Simulation summary

Formula & Space group & System & Method & Work function [eV] \\
\hline
Sc$_{2}$PdCu & P4/mmm & (110) slab & DFT-r2SCAN & 3.56 \\
LaMg2Pd & Cmcm & (010) surface & DFT-r2SCAN & 2.71 \\
AgHf$_2$N & #63 & (010) facet & DFT-r2SCAN & 4.56 \\
Dy$_{2}$PtAl$_{4}$Si$_{2}$ & I4/mmm & (001) slab & DFT-r2SCAN & 2.63 \\
ScZr$_{2}$N$_{3}$ & Immm & (010) slab & DFT-PBEsol & 2.22 \\
L10 MnPd & - & (101) slab & DFT-r2SCAN & 4.67 \\
Mg$_{4}$NiRh & P6$_{2}$22 & (11$\bar{2}$2) slab, spin-unpolarized & r2SCAN+rVV10 & 3.85 \\
Er$_{4}$Sb$_{3}$Se & R$\bar{3}$m & (01$\bar{1}$8) slab & r2SCAN+rVV10 & 3.60 \\